| compound | space group | method | result |
|---|---|---|---|
| orthorhombic N4YZr3 | Cmmm, no. 65 | r2SCAN | average QTAIM atomic volume of Y 12.3 Å^3; average QTAIM atomic volume of Zr 11.7 Å^3; average QTAIM atomic volume of N 13.3 Å^3 |
| monoclinic AuCu3Zn2 | C2/c, no. 15 | r2SCAN | average QTAIM atomic volume of Cu 12.2 Å^3; average QTAIM atomic volume of Au 19.6 Å^3; average QTAIM atomic volume of Zn 12.2 Å^3 |
| tetragonal La2MgTe4 | I-42d, no. 122 | r²SCAN+rVV10 | average QTAIM atomic volume of Mg 7.8 Å^3; average QTAIM atomic volume of La 23.0 Å^3; average QTAIM atomic volume of Te 41.5 Å^3 |
| tetragonal Rh9Ta2V | P4/mmm, no. 123 | r2SCAN | average QTAIM atomic volume of Ta 12.1 Å^3; average QTAIM atomic volume of V 9.2 Å^3; average QTAIM atomic volume of Rh 15.1 Å^3 |
| InTeCl | P21/c | r²SCAN+rVV10 | average QTAIM atomic volume of In 20.3 Å^3; average QTAIM atomic volume of Te 40.9 Å^3; average QTAIM atomic volume of Cl 31.5 Å^3 |
| monoclinic Mg3Si2 | C2/c, no. 15 | r2SCAN | average QTAIM atomic volume of Mg 6.9 Å^3; average QTAIM atomic volume of Si 37.4 Å^3 |
| tetragonal Cl2CsLi | P4/nmm, no. 129 | r²SCAN+rVV10 | average QTAIM atomic volume of Cs 36.9 Å^3; average QTAIM atomic volume of Li 3.7 Å^3; average QTAIM atomic volume of Cl 34.3 Å^3 |
| Sr4AlIrO8 | P21/c | r2SCAN | average QTAIM atomic volume of Sr 16.5 Å^3; average QTAIM atomic volume of Al 3.5 Å^3; average QTAIM atomic volume of Ir 11.1 Å^3; average QTAIM atomic volume of O 14.8 Å^3 |
| orthorhombic CrMg14O16Zn | Pmmm, no. 47 | r²SCAN+U | average QTAIM atomic volume of Mg 4.5 Å^3; average QTAIM atomic volume of Zn 8.5 Å^3; average QTAIM atomic volume of Cr 9.2 Å^3; average QTAIM atomic volume of O 13.8 Å^3 |
| tetragonal S4SrY2 | I-42d, no. 122 | r2SCAN | average QTAIM atomic volume of Sr 17.0 Å^3; average QTAIM atomic volume of Y 14.7 Å^3; average QTAIM atomic volume of S 27.2 Å^3 |
| Hf5Ge3P | P63/mcm | r2SCAN | average QTAIM atomic volume of Hf 14.9 Å^3; average QTAIM atomic volume of Ge 23.0 Å^3; average QTAIM atomic volume of P 18.6 Å^3 |
| AuGeTe | P21/c | r²SCAN+rVV10 | average QTAIM atomic volume of Au 24.3 Å^3; average QTAIM atomic volume of Ge 19.7 Å^3; average QTAIM atomic volume of Te 30.4 Å^3 |
| triclinic Np3O12Rb2Ru | P-1, no. 2 | r²SCAN+U | average QTAIM atomic volume of Rb 31.2 Å^3; average QTAIM atomic volume of Np 14.3 Å^3; average QTAIM atomic volume of Ru 10.5 Å^3; average QTAIM atomic volume of O 16.2 Å^3 |
| monoclinic Ca2MoNbO6 | C2/m, no. 12 | r²SCAN+U | average QTAIM atomic volume of Ca 12.0 Å^3; average QTAIM atomic volume of Nb 8.8 Å^3; average QTAIM atomic volume of Mo 12.0 Å^3; average QTAIM atomic volume of O 13.2 Å^3 |
| hexagonal GdGeZn | P63/mmc, no. 194 | r2SCAN | average QTAIM atomic volume of Gd 18.5 Å^3; average QTAIM atomic volume of Zn 17.5 Å^3; average QTAIM atomic volume of Ge 25.8 Å^3 |
| tetragonal AlCaMgY | P4mm, no. 99 | r2SCAN | average QTAIM atomic volume of Ca 16.3 Å^3; average QTAIM atomic volume of Y 20.8 Å^3; average QTAIM atomic volume of Mg 32.1 Å^3; average QTAIM atomic volume of Al 37.8 Å^3 |
| monoclinic As6NiRu | C2/m, no. 12 | r2SCAN | average QTAIM atomic volume of Ni 12.2 Å^3; average QTAIM atomic volume of Ru 16.6 Å^3; average QTAIM atomic volume of As 19.8 Å^3 |
| tetragonal AgPd2Pt9 | P4/mmm, no. 123 | r2SCAN | average QTAIM atomic volume of Pd 13.5 Å^3; average QTAIM atomic volume of Pt 16.0 Å^3; average QTAIM atomic volume of Ag 13.2 Å^3 |
| PtTe5 | P2/m | r²SCAN+rVV10 | average QTAIM atomic volume of Pt 21.3 Å^3; average QTAIM atomic volume of Te 30.7 Å^3 |
| rhombohedral AuIr4La8 | R-3m, no. 166 | r2SCAN | average QTAIM atomic volume of La 32.0 Å^3; average QTAIM atomic volume of Ir 35.3 Å^3; average QTAIM atomic volume of Au 38.4 Å^3 |
| rhombohedral GeNiO3 | R-3, no. 148 | r²SCAN+U | average QTAIM atomic volume of Ni 8.8 Å^3; average QTAIM atomic volume of Ge 6.2 Å^3; average QTAIM atomic volume of O 11.1 Å^3 |
| orthorhombic InRh6Sc5 | Immm, no. 71 | r2SCAN | average QTAIM atomic volume of Sc 10.0 Å^3; average QTAIM atomic volume of Rh 21.8 Å^3; average QTAIM atomic volume of In 16.5 Å^3 |
| YbB4 | P4/mbm | r2SCAN | average QTAIM atomic volume of Yb 14.1 Å^3; average QTAIM atomic volume of B 9.1 Å^3 |
| cubic AcCaGaZn | F-43m, no. 216 | r2SCAN | average QTAIM atomic volume of Ca 15.6 Å^3; average QTAIM atomic volume of Ac 29.2 Å^3; average QTAIM atomic volume of Zn 30.1 Å^3; average QTAIM atomic volume of Ga 35.5 Å^3 |
| monoclinic C6H4Cl2N2O2 | P21/c, no. 14 | r²SCAN+rVV10 | average QTAIM atomic volume of C 9.0 Å^3; average QTAIM atomic volume of H 3.9 Å^3; average QTAIM atomic volume of O 15.7 Å^3; average QTAIM atomic volume of N 12.0 Å^3; average QTAIM atomic volume of Cl 29.4 Å^3 |
| rhombohedral I6PbSn2 | R-3m, no. 166 | r²SCAN+rVV10 | average QTAIM atomic volume of Pb 26.5 Å^3; average QTAIM atomic volume of Sn 25.3 Å^3; average QTAIM atomic volume of I 48.6 Å^3 |
| LiAgMnCl6 | P-31c | r²SCAN+U | average QTAIM atomic volume of Li 3.5 Å^3; average QTAIM atomic volume of Ag 18.2 Å^3; average QTAIM atomic volume of Mn 8.7 Å^3; average QTAIM atomic volume of Cl 27.0 Å^3 |
| orthorhombic LaN4Th3 | Cmmm, no. 65 | r2SCAN | average QTAIM atomic volume of La 20.4 Å^3; average QTAIM atomic volume of Th 20.3 Å^3; average QTAIM atomic volume of N 14.8 Å^3 |
| orthorhombic As2PdSr3 | Pnma, no. 62 | r²SCAN+rVV10 | average QTAIM atomic volume of Sr 20.9 Å^3; average QTAIM atomic volume of Pd 25.4 Å^3; average QTAIM atomic volume of As 38.6 Å^3 |
| BaPt(CN)4·4H2O | C2/c | r²SCAN+rVV10 | average QTAIM atomic volume of Ba 24.0 Å^3; average QTAIM atomic volume of Pt 18.1 Å^3; average QTAIM atomic volume of C 10.6 Å^3; average QTAIM atomic volume of O 17.1 Å^3; average QTAIM atomic volume of N 20.6 Å^3; average QTAIM atomic volume of H 2.2 Å^3 |
| beta-distrontium silicate | P21/c, no. 14 | r2SCAN | average QTAIM atomic volume of Sr 16.4 Å^3; average QTAIM atomic volume of Si 2.8 Å^3; average QTAIM atomic volume of O 15.6 Å^3 |
| tetragonal AsBa4Se3 | I4/mmm, no. 139 | r²SCAN+rVV10 | average QTAIM atomic volume of Ba 28.8 Å^3; average QTAIM atomic volume of As 45.1 Å^3; average QTAIM atomic volume of Se 43.5 Å^3 |